Calculations on the Cu$_{\mathrm{Ge}}$ defect in diamond-cubic Ge (Fd-3m) (at the measured lattice, charge -1, spin 1, about C3v symmetry, nucleus: Ge with 4 Ge at 2.45 to 2.46 Å, 3.96 Å from the atom with the most spin, mean of 6 alike) with HSE (remark: the ground state is unsure; probably depends on the cell's size; sensitive to the k-mesh; rough, as it's sensitive to the k-mesh; the isotropic part lacks core polarization) yield an isotropic ⁷³Ge hyperfine constant of -3.34 MHz and a ⁷³Ge anisotropic hf coupling A$_{aniso}$ (A∥ = A$_{iso}$ + 2A_aniso) of -1.24 MHz.